First-principles data

With DD-r2SCAN, we obtain for P_O in InGaZnO₄ (space group P2/m) (with its cations ordered, on the O site with 3 In + 1 Zn neighbours at a mean 2.12 Å, net spin 0 μB at charge +7 and 1 μB at charge +6, in a metastable form at charge +6) (remark: it has rearranged away from the named sites; one charge is never the lowest (negative U); an unsure charge correction; such barriers missed their lab check, and real ones can be far lower) a hole capture barrier E_b (classical, CCD, initial charge state q = +6) of 0.16 eV.